DFT results

Y3Pd2 (R-3) was studied in PBEsol, where its energy of formation equals -0.72 eV/atom.
Within r2SCAN, Nb4Ti (I4/m) is found to have a density of 7.81 g/cm³, an energy above competing phases of 21 meV/atom, a cohesive energy of 6.06 eV/atom and a states at Fermi level of 1.52 per eV per atom.
Within r2SCAN, Sc3Au4C (Immm) is found to have an energy of formation of -0.58 eV/atom.
double perovskite barium gadolinium tantalum oxide (I4/m) was studied in PBE, where its energy of formation equals -3.13 eV/atom.